Calculated properties

- an O vacancy holding two H in amorphous InGaZnO4 of low density (5.24 g/cm³), mean over sites: HSE (remark: a learned potential made the glass; not checked against measurements; the RPA puts such levels lower in energy) (2+/0) thermodynamic transition level below the conduction band edge -0.35 eV, CTL (+2/0) depth from the CBM, including any downhill hop at each charge -0.20 eV